Calculated properties

Q: What does LDA give for the F_{O} defect (4-fold site) in Sr2ZrRuO6 [I4/m] (8.33% F-doped)?
A: The density of electronic states g(E) within roughly 0.4 eV on either side of the Fermi level is 0.361 states/eV per atom, the spin polarisation near the Fermi level is -49.94 %, the total spin moment per cell is 2.964 μ_B and the maximum site-projected spin moment is 1.091 μ_B.

Task: estimate the GGA-PBEsol result for the Ag_{Ru} defect (8-fold site) in Ru3Ga4 [C2/m] (6.67% Ag-doped, under -0.5% (100) epitaxial strain).
Answer: cell parameter a 11.81 Å, lattice parameter b 4.047 Å, unit cell dimension c 5.072 Å, average nearest-neighbor distance at the 8-coordinate dopant site 2.644 Å and volume change per atom 1.356 %

Q: What does PET-OMAD-S (machine-learned potential) give for Al3InAsSb3 [Pm]?
A: The average volume per atom is 28.7 Å³ per atom.

Q: What does r²SCAN give for the (010) surface of HfCoNiSi2 [C2/m] (7.4 Å film)?
A: The density of electronic states g(E) within roughly 0.2 eV on either side of the Fermi level is 0.920 states/eV per atom.

Q: What does GGA-PBE give for the (11-20) surface of GaAl4P5 [R3m] (7.8 Å film)?
A: The calculated band gap E_g is 1.39 eV.

Task: estimate the GGA-PBEsol result for the Zn_{Cu} defect in CuAlO2 [Pna21] (12.5% Zn-doped).
Answer: cell parameter a 5.258 Å, lattice parameter b 6.366 Å, unit cell dimension c 5.261 Å, average nearest-neighbor distance at the 4-coordinate dopant site 2.020 Å and volume change per atom 0.890 %

Task: estimate the GGA-PBEsol result for HfTiN2 [P4/mmm].
Answer: density of electronic states g(E) within roughly 0.4 eV on either side of the Fermi level 0.388 states/eV per atom

Q: What does PET-OMAD-S (machine-learned potential) give for the (010) surface of HfTa2Nb2C5 [Cm] (8.9 Å film)?
A: The surface formation energy is 1.61 J/m^2.